r2SCAN run on Sc2Mg2Ti in I4/mmm finished: shear modulus = 33 GPa, Young's modulus = 81 GPa
r2SCAN+rVV10 run on MnFeCo6 in Amm2 finished: computed band gap = 0.0 eV
r2SCAN run on Ruddlesden–Popper Sr3Zr2O7 in Cmc21, (100) slab finished: surface energy = 0.8 J/m2
r2SCAN run on Fe2Co3Ge in P-3m1 finished: net moment = 1.8 μB/atom
r2SCAN+rVV10 run on HgIn6Te4 in P-1 finished: energy of formation = -0.2 eV/atom
r2SCAN run on La2InTe in P4/mmm finished: shear modulus = 24 GPa, Young's modulus = 62 GPa
HSE06 with spin-orbit coupling run on InSiS3 in R-3 finished: excess of the least direct gap over the band gap by HSE06 with spin-orbit coupling = 0.66 eV, narrowing of HSE06's band gap by spin-orbit coupling = 0.00 eV
r2SCAN run on CaLaGe3 in Cmcm, (151) slab finished: surface energy = 0.6 J/m2
r2SCAN+rVV10 run on Li2NdZn4 in I4/mmm (remark: 4f moments left out) finished: net moment = 0.0 μB/atom
r2SCAN run on SrNi2Ge in P63/mmc finished: surface energy of the lowest termination of the easiest face = 0.63 J/m², work function of the lowest termination of the easiest face = 3.22 eV
HSE06 with spin-orbit coupling run on rhombohedral Bi2Te3 in R-3m finished: band gap by HSE06 with spin-orbit coupling = 0.15 eV, inversion energy by HSE06 (negative if inverted) = -0.56 eV
HSE06 with spin-orbit coupling run on Ag2CuPTe4 in I-4 finished: computed band gap = 0.3 eV
r2SCAN run on La3BiO7 in Cmcm finished: net moment = 0.0 μB/atom
r2SCAN run on γ-Sr3WO6, (010) slab finished: surface energy = 0.9 J/m2
r2SCAN+rVV10 run on InAl7Si16O40(O2)4 in P1 finished: computed band gap = 3.6 eV
r2SCAN run on TaNbSe in P4/nmm finished: resistivity at 300 K of a square wire 8 nm wide in r2SCAN = 96.5 μΩ cm
r2SCAN run on YRhSi in Pnma, neutral yttrium vacancy, Y-rich regime finished: defect formation energy = 3.7 eV
the study of adsorption in HSE06 (starting from r2SCAN's structures) run on Mn2Ge3O8 in C2/m, (100) slab finished: adsorption energy of OH by HSE06 = 0.46 eV
r2SCAN run on RhHf7Ti16O48 in P1 (remark: the magnetic order is undecided) finished: largest atomic moment = 0.53 μB, magnetisation = 0.01 T, lead of parallel spins over the best other order = 0.0 meV per magnetic atom
r2SCANh run on HgZn15Al16O16N16 in Cm finished: energy of formation = -1.7 eV/atom
r2SCAN run on Ag16ZnB15Se32 in I-4, (103) surface finished: surface energy = 0.3 J/m2
HSE06 run on CuGeAsS in R3m finished: computed least direct gap = 0.39 eV, computed band gap with spin-orbit coupling = 0.39 eV
r2SCAN run on Zr2TiN in Immm finished: energy of formation = -1.0 eV/atom
PBEsol run on Nb2PdSe6 in C2/m finished: bulk modulus = 33 GPa
HSE06, as a correction to r2SCAN+rVV10 run on SiTeS in P21/c, (100) surface finished: ionisation energy by HSE06 = 6.04 eV, electron affinity by HSE06 = 3.38 eV
r2SCAN+rVV10 run on Cu3Ta14S24 in P1 finished: bulk modulus = 109 GPa
a learned potential, harmonic, on a structure that the potential relaxed and DFT didn't run on Ag8Cd3Zn12Ga8SnS32 in P1 finished: lowest optical phonon at Γ (negative if imaginary) by a learned potential = 25 cm⁻¹, highest phonon at Γ without the LO shift by a learned potential = 398 cm⁻¹, lowest phonon among the waves that double the cell (negative if imaginary) by a learned potential = 17 cm⁻¹, most imaginary phonon (negative, or 0 if there is none) by a learned potential = 0 cm⁻¹, top of the phonon spectrum by a learned potential = 402 cm⁻¹, mean phonon frequency by a learned potential = 203 cm⁻¹
r2SCAN run on MoSi in P4/nmm, dilute Ag solute finished: heat of solution of Ag = 2.48 eV, heat of solution of Ag at saturation = 2.48 eV, change of volume by one atom of Ag = 3.1 Å³
r2SCAN run on BiScSe3 in Pnma finished: net moment = 0.0 μB/atom
r2SCAN+rVV10 run on TaSbO4 in Pbcn finished: density = 7.25 g/cm³, energy above competing phases = 148 meV/atom, cohesive energy = 6.08 eV/atom; vs expt.: TaSbO4 (stibiotantalite, Pna21): density = 7.53 g/cm³
r2SCAN+D4 run on Sb2AsS2 in C2/m finished: elongation of the equilibrium shape = 1.12, flatness of the equilibrium shape = 1.88, share of the equilibrium shape on its main form of face = 40 %, mean surface energy of the equilibrium shape = 0.39 J/m², formation energy of a 5 nm particle = -0.136 eV per atom, sphericity of the equilibrium shape = 0.86
HSE06 run on SrMg7Zn56O64 in Cm finished: computed band gap = 2.8 eV